DFT results

Formula  System  Method  Remark  Average electrostatic potential at the atoms of layer 2 relative to those of layer 1 (layers numbered from the bottom) [mV]  Average electrostatic potential at the atoms of layer 3 relative to those of layer 2 (layers numbered from the bottom) [mV]  Average electrostatic potential at the atoms of layer 4 relative to those of layer 3 (layers numbered from the bottom) [mV]
4L GaSe (AbbA/BccB/CbbC/BccB)  sites lettered from the bottom, anions in capitals  DFT-LDA  not checked against measurements  -22.3  1.1  -10.0